Computed values

[harmonic transition-state theory on r²SCAN+rVV10//rev-vdW-DF2] CHNH_ad → HCN_ad + H_ad on Al-terminated γ-TiAl (110) (remark: the same calculation in rev-vdW-DF2 missed its lab check on barriers; the slab's lower magnetic state isn't used): log10 k_fwd (s⁻¹) at 200 °C = 9.0, log10 k_fwd (s⁻¹) at 300 °C = 9.8, log10 k_fwd (s⁻¹) at 400 °C = 10.3, lg(k_rev/s⁻¹) at 300 °C, site-normalised, unit coverages = 1.4
[r2SCAN] cubic GaNb₄S₈ (F-43m), structure optimized with r2SCAN: ρ₀ × λ, isotropic constant electron mean free path = 43.8 ×10⁻¹⁶ Ω m²
[B3LYP-D4/C-PCM with no outer waters] [Cu(C₅H₇O₂)(OH)]- in aqueous media, T-shaped, singlet, ligand bound by 2 carbonyl O; ligand, in any protonation state: acetylacetonate: harmonic wavenumber of the highest-frequency mode = 3813 1/cm
[HSE06] quartz (SiO₂) (P3₂21), As_Si-As_Si associate, charge +1, spin 1/2, about C1 symmetry, nucleus: Si with 4 O at 1.61 to 1.64 Å, 3.19 Å from the atom with the most spin (remark: this charge is never the stable one): site spin magnetisation (Voronoi-cell integration) = 0.008 electrons, l = 0 projected spin population in the atom's PAW sphere = 0.003 electrons, spin-up minus spin-down p occupation in the atom's PAW sphere = 0.005 electrons, d-projected spin magnetization within the atom's PAW sphere = 0.002 electrons